Calculated properties

α-quartz SiO2(0001), geminal silanol density 9.7 nm⁻², gain peak (mostly the symmetric C-H stretch of CH3 bonded to Si) in the infrared difference spectrum (after less before, reacting groups only, field normal to the surface, 20 cm-1 line width) of the step O-H* + SiMe3(NMe2) → O-SiMe3* + HNMe2, cell area 1.4 nm² / r²SCAN+rVV10 (remark: such values missed their lab check in r2SCAN+rVV10; the product may have lower forms) / harmonic wavenumber: 3017 cm-1